First-principles data

transition-state theory on ωB97M-V//r2SCAN+rVV10 run on amorphous SiO2 with 4.1 OH/nm², reaction OH* + Hthd → thd* + H2O (Hthd = 2,2,6,6-tetramethyl-3,5-heptanedione (enol)), surface cell area 1.45 nm², p = 10 Pa (remark: not checked against measurements; one patch of a glass that a learned potential made; the slab has a lower form) finished: Arrhenius activation energy for desorption of the gaseous product at 250 °C = 0.29 eV, decadic logarithm of the rate constant for release of the gaseous product from the surface in s⁻¹ at 250 °C = 12.8